Computed values

gaseous AlMe2(OH2) (name: aquadimethylaluminium) was studied in ωB97M-V without VV10//ωB97X-D3(BJ) (remark: not checked against measurements), where its mean static electronic polarizability volume α′ equals 13.6 Å^3. Within DFT-LDA, wurtzite Al0.67Sc0.33N with Mg on 2.08% of the cation sites and O on 2.08% of the anion sites (stress-free, one quasi-random Al31Sc16MgN47O cell) (remark: the same calculation in r2SCAN+rVV10 missed its lab check) is found to have an ordinary component of the high-frequency dielectric tensor, E ⊥ c of 5.33 and an extraordinary component of the high-frequency dielectric tensor, E ∥ c of 5.62. a regular O atom near the interface of amorphous HfO2 on amorphous InGa3Zn2O8 (0.9 Å into the amorphous HfO2 from interface 2, total charge +1, reaction: O-H → H on another O, sought towards the channel's middle) was studied in HSE06 + transition-state theory with a kT/h prefactor (remark: one path at one site in one model; the reactants have a lower arrangement; not checked against measurements), where its log10 of the ZPE-corrected forward rate constant in s⁻¹ at 125 °C equals 8.1 and its log10 of the ZPE-corrected forward rate constant in s⁻¹ at 400 °C equals 10.3. Within r²SCAN molecular dynamics, a knocked-on silicon atom in Si3N4 (β-Si3N4 structure, bonded to 4 N, 182-atom cell at 0 K, kicked about 3° off the line of one of its bonds, towards that neighbour, 3° from pointing at a bonded neighbour, 90° from the c axis, on a line that passes 0.1 Å from the N atom 1.7 Å ahead) is found to have a maximum kinetic energy of any atom other than the PKA at a recoil energy of 11.9 eV of 5.8 eV, a maximum kinetic energy of any atom other than the PKA at a recoil energy of 14.3 eV of 7.3 eV, a maximum kinetic energy of any atom other than the PKA at a recoil energy of 17.2 eV of 9.1 eV, a maximum kinetic energy of any atom other than the PKA at a recoil energy of 20.6 eV of 11.4 eV, a maximum kinetic energy of any atom other than the PKA at a recoil energy of 22.6 eV of 12.8 eV and a maximum kinetic energy of any atom other than the PKA at a recoil energy of 24.8 eV of 14.2 eV. Gd-substituted polar orthorhombic HfO2 with Gd on 6.25% of cation sites and 1.56% of the O sites vacant to compensate it ((001) film at -2% biaxial strain, one quasi-random Hf30Gd2O63 cell) was studied in r²SCAN+rVV10 (remark: not checked against measurements), where its mean strain-clamped static permittivity, electronic plus ionic equals 20.0, its low-frequency dielectric constant along the growth direction at constant strain equals 21.8, its mean electronic dielectric constant equals 4.71, its static k value along the long a-axis at fixed strain equals 17.6, its static relative permittivity εr along the b axis at constant strain equals 20.6 and its εc at fixed strain (static, polar axis) equals 21.8. Within PBE0-D3(BJ)//ωB97X-D3(BJ), the gas-phase dissociative ionization e⁻ + Ge(CF3) → Ge⁺ + CF3 + 2 e⁻ (remark: not checked against measurements) is found to have a reaction threshold energy from thermochemistry at 0 K of 10.30 eV. An inhibitor layer of CF3COOH (bound by CF3COOH → C2O2F3* + ½ H2) on bare TiN(100) surface (1.78 nm² cell) was studied in optB88-vdW//r²SCAN+rVV10 (remark: r2SCAN+rVV10 missed its lab check on layers' densities and losses), where its reaction energy per added molecule from 3.9 to 4.5 per nm² equals -2.54 eV, its reaction energy per added molecule from 4.5 to 5 per nm² equals -2.50 eV, its reaction energy per added molecule from 5 to 5.6 per nm² equals -1.85 eV and its reaction energy per added molecule from 5.6 to 6.2 per nm² equals 1.63 eV. An In atom (bonded to 6 O; 3.94 Å from the defect) at interstitial H (charge -1; as a hydroxyl; nearest metals Ga at 2.4 Å, Zn at 2.7 Å, Ga at 2.8 Å, Zn at 2.8 Å and Zn at 3.0 Å) in amorphous 3:1:1 indium-gallium-zinc oxide was studied in r2SCAN meta-GGA (remark: not checked against measurements; a learned potential made the glass; it may ionize in a larger cell; metals trap two of the electrons, and in HSE06 such forms are almost never as stable as charge +1; includes a lasting rearrangement of the glass; without the cell's charged background, about 0.2 eV higher per unit of positive charge; with the core hole its sign may differ), where its initial-state In 1s core-level binding energy shift relative to the In average in the defect-free film equals 0.07 eV and its defect-induced initial-state shift in the In 1s binding energy of the same atom equals 0.14 eV. An O atom (bonded to 1 Ga and 2 Zn at 1.84 to 1.91 Å) (the lower in coupling of 2 such) in reduced-density amorphous InGaZnO4 (ρ = 5.53 g cm⁻³) (defect-free, quenched sample 3) was studied in r²SCAN with semicore states (remark: such values missed their lab check; a learned potential made the glass), where its ¹⁷O QCC (C_Q) equals 4.77 MHz. Within transition-state theory on r²SCAN+rVV10, the reaction MoCl5 → MoCl4* + Cl* at a full inhibitor layer of acetylacetone (enol) (bound by Hacac + OH* → C5H7O2* + H2O; 2.0 per nm²), less one molecule per cell, on a-TiO2 with a surface OH coverage of 4.1 per nm² (1.46 nm² cell, gas at 10 Pa) (remark: not checked against measurements; from a constrained structure, not a true saddle; one patch of a glass that a learned potential made; the true top may be higher; with estimated vibrations) is found to have a log10 of the attempt frequency for reaction from the adsorbed state in s⁻¹ at 400 °C of 11.9 and a log10(k/s⁻¹) from the adsorbed state at 400 °C of 6.8. Within r²SCAN-D4/SMD//B3LYP-D4, the solution-phase oxidation by HO2⁻ of the Ge–Si linkage in Ge(SiH3)(OH)2–SiH3 (a cluster mimicking SiGe, with water as solvent) (2 further explicit waters, etchant at 1 mol/L, multistep oxidation) (remark: this method missed its lab check) is found to have a Gibbs energy of the third intermediate relative to the separated reactants (with the bond broken and nothing in its place, 25 °C) of -8.5 kJ/mol, a Gibbs energy of the fourth transition state relative to the separated reactants (Ge-O forms and O-O breaks, 25 °C) of 0.3 kJ/mol and a G_rel of the product complex (25 °C, reference: infinitely separated reactants) of -458.6 kJ mol⁻¹. Within rev-vdW-DF2, hydrogen ad-atom on a free-standing GaTe sheet one layer thick is found to have a favored charge state with the Fermi energy at the gap centre of 1 e. Within PBE0-D3(BJ)/SMD//B3LYP-D4, the aqueous oxidation of the Ge-Si bond of Ge(GeH3)(SiH3)(OH)-SiH3 (a cluster model of SiGe) by HO2⁻ (3 further explicit waters, etchant at 1 mol/L, multistep oxidation) (remark: this method missed its lab check; the change with temperature is unreliable; ωB97M-V's barriers for Ge and SiGe are far above those from measured etch rates) is found to have a decadic logarithm of the Eyring–Polanyi rate per bond in s⁻¹ at 80 °C with etchant at 1 mol dm⁻³ of 5.6. an H at an O vacancy site in amorphous In Ga oxide with In and Ga in the atomic ratio 1:5 was studied in r2SCAN meta-GGA (remark: a learned potential made the glass; not checked against measurements), where its standard deviation among sites of the lowest barrier to a single H jump between cations, q = +1 equals 0.58 eV and its σ of the lowest single-hop energy barrier over sites, metal-bound H → hydroxyl, charge +1 equals 0.24 eV. the splitting of Si(OH)3-OH at its Si-O bond by NH3 with water as the solvent (3 further explicit waters, etchant at 1 mol/L, associative path) was studied in ωB97M-V/C-PCM//B3LYP-D4 (remark: this method missed its lab check; the change with temperature is unreliable), where its decadic logarithm of the Eyring–Polanyi rate per bond in s⁻¹ at 80 °C with etchant at 1 mol dm⁻³ equals -5.6. Within LC-ωPBE-D3(BJ)/SMD//B3LYP-D4, the aqueous reaction HF + Si(OH)3(SnH3) → SiF(OH)3 + SnH4 (undissociated molecules at 1 mol/L in pure water, no explicit solvent) (remark: checked against only a few measurements; the continuum hydrates HF too weakly) is found to have a ΔG_rxn at 25 °C of -133.3 kJ mol⁻¹.